Calculated properties

Crystal; Space group; Case; Method; Remark; Result; lab value
Ta3Au2(0 0 1) surface; I4/mmm, no. 139; 15.2 Å film; EAM (force field); -; surface energy per unit area 0.71 J/m2; -
Mo2Al; P-3m1, no. 164; -; r²SCAN+SOC; -; density of states within about 0.4 eV of the Fermi energy 0.470 states/eV per atom; -
Cs2PtHgBr6(1 0 0) surface; I4/mmm, no. 139; 11.7 Å film; HSE12; -; EA 4.22 eV; -
Bi2Sb4Te9; P3m1, no. 156; -; HSE06+D3(BJ); -; "calculated widest band gap in the vicinity of the Fermi level 0.578 eV; calculated HOMO-LUMO energy gap ΔE_HL 0.578 eV"; -
CaHf2Ni9; R-3m, no. 166; neutral hafnium vacancy, 36-atom cell; r2SCAN; -; "mean outward displacement of first-shell atoms from the defect site -0.021 Å; largest host-atom relaxation distance 0.328 Å"; -
Fe2Pt; Fd-3m, no. 227; neutral iron vacancy, 24-atom cell, Pt-rich; MS-PBEl; doubtful: it includes the strain energy of another functional's geometry; defect formation energy 0.84 eV; -
Ti2NbAl9(0 0 1) surface; Immm, no. 71; 17.2 Å film; r2SCAN; -; work function Φ 4.44 eV; -
B-Ta2O5; C2/c; -; PBE0; -; "calculated widest band gap in the vicinity of the Fermi level 5.491 eV; calculated HOMO-LUMO energy gap ΔE_HL 5.491 eV"; Ta2O5 (phase not stated): band gap = 4.0 eV (n-type)
FeGaGe; Fddd, no. 70; silicon on the germanium site, 1 in 12; PBEsol; -; "density of states within about 0.4 eV of the Fermi energy 0.502 states/eV per atom; spin polarisation of the electronic states near the Fermi level -22.29 %; total spin moment per cell 12.01 μ_B; largest atomic spin magnetic moment 1.154 μ_B"; -
TaWMo14; P4/mmm, no. 123; niobium on the molybdenum site (site 3 of 5), 1 in 28; r2SCAN; -; "a-axis lattice constant 6.328 Å; cell length c 6.328 Å; average bond length at the dopant site (8 nearest neighbors) 2.755 Å; change in cell volume per atom 0.382 %"; -
Sc5Sn3; P63/mcm; neutral H interstitial, 32-atom cell, Sn-rich; r²SCAN+SOC; -; defect formation energy -0.77 eV; -
γ-tellurium dioxide; -; -; HSEsol; -; "calculated widest band gap in the vicinity of the Fermi level 4.181 eV; calculated HOMO-LUMO energy gap ΔE_HL 4.181 eV"; TeO2 (amorphous): optical gap = 3.79 eV (bulk glass)